Computed values

[LDA] CoRuScZr (F-43m, #216), on the lattice of ScZrRuIr (remark: without LO-TO splitting): highest phonon wavenumber at q = 0 (without LO–TO splitting) = 241 cm^-1
[OFR2] ordered Cs0.5K0.5HCl2 (I422, #97): atomic volume = 26.0 Å3/atom
[r2SCAN] ordered Zn0.5Cd0.25Hg0.25S0.75Se0.25 (Pm, #6), -2.4% biaxial strain in the (001) plane (remark: without LO-TO splitting): highest phonon wavenumber at q = 0 (without LO–TO splitting) = 326 cm^-1
[PBEsol] cubic BaFeO3 (Pm-3m, #221), at 6 GPa: calculated band gap = 0.00 eV
[r2SCAN] Al5C3N (P6_3mc, #186), -2% biaxial strain in the (0001) plane: min. optical phonon freq. at Γ (imag. as negative) = 84.08 cm^-1, mean electronic dielectric constant ε_∞ = 6.376, zero-frequency electronic refractive index (directional average) = 2.525
[HISS] CuGa2LiSe4 (I-4, #82), +1.5% uniaxial strain along [110], other dimensions held: calculated smallest direct gap = 2.496 eV
[r2SCAN] CuZn6Zr2 (P6/mmm, #191): E_form = -0.17 eV atom⁻¹
[HSE06] FeGeRuZr (F-43m, #216): calculated smallest direct gap = 1.437 eV, hole eff. mass (directional harmonic avg.) = 0.258 mₑ, polycrystalline shear modulus in the Voigt-Reuss-Hill approximation = 122.0 GPa, isotropic Young's modulus in the Voigt–Reuss–Hill (VRH) scheme = 308.0 GPa, c11 = 375.6 GPa, c12 = 136.0 GPa
[TASK] ordered Mg0.4Zn0.6Se0.6S0.4 (Cm, #8): calculated band gap = 3.76 eV
[HSE06] CuIrNbPt (Pmmm, #47) (remark: without LO-TO splitting): highest phonon wavenumber at q = 0 (without LO–TO splitting) = 207 cm^-1
[TM] CaGeIn4S8 (R3m, #160): N(E) within ~0.4 eV of E_F = 0.126 states/eV per atom
[PET-OMat-S (machine-learned potential)] alpha′-Ag3In (Pm-3m) (remark: without LO-TO splitting): highest phonon wavenumber at q = 0 (without LO–TO splitting) = 138 cm^-1
[HSE06] InGaBi2 (Pmm2), on the lattice of InGaSb2: N(E) within ~0.2 eV of E_F = 0.310 states/eV per atom, average Fermi velocity = 13.89 10⁵ m/s
[r2SCAN+D3(BJ)] AsSe2 (P2_1, #4): atomic volume = 25.7 Å3/atom
[SevenNet-0 (machine-learned potential)] Ag4NiRh (Pmmm, #47), on the lattice of RhPdAg4: min. optical phonon freq. at Γ (imag. as negative) = 25.08 cm^-1
[WC] magnesium boronitride (P4/mmm, #123): E_form = -0.91 eV atom⁻¹
[r2SCAN] AcHgIO6 (P312, #149), +1.5% biaxial strain in the (0001) plane: unit cell dimension a = 5.729 Å, cell length c = 5.029 Å, density ρ = 7.558 g/cm³, mean distance to the closest neighbouring atom = 2.020 Å, minimum distance from Hg to its nearest neighbors = 2.370 Å, maximum first-shell Hg–neighbour separation r_max = 2.370 Å
[r2SCAN] Pt5Rh (P4/mmm, #123): density ρ = 19.86 g/cm³, mean distance to the closest neighbouring atom = 2.741 Å, unit cell dimension a = 2.764 Å, cell length c = 11.80 Å, average Rh-site bond length (12 nearest neighbors) = 2.733 Å
[HSE06] AgInTi6 (Pm-3, #200): bulk modulus K = 125 GPa
[HSE06] S4Se4Sn2WZr (P-1, #2): N(E) within ~0.4 eV of E_F = 0.302 states/eV per atom
[PBEsol] Au2CaYZn2 (C2/m, #12): unit cell dimension a = 7.721 Å, b-axis length = 4.492 Å, cell length c = 7.198 Å, density ρ = 8.695 g/cm³, mean distance to the closest neighbouring atom = 2.765 Å, mean interatomic distance between calcium and its 14 nearest neighbouring atoms = 3.280 Å
[r2SCAN] Au2SSe3SiSr (P1, #1) (remark: without LO-TO splitting): highest phonon wavenumber at q = 0 (without LO–TO splitting) = 489 cm^-1
[PBEsol] 3R-silver gallate, -1% uniaxial strain along [11-20]: min. optical phonon freq. at Γ (imag. as negative) = 83.21 cm^-1
[r2SCAN] Na2CuSiS2Se2 (Fmm2): min. optical phonon freq. at Γ (imag. as negative) = 77.48 cm^-1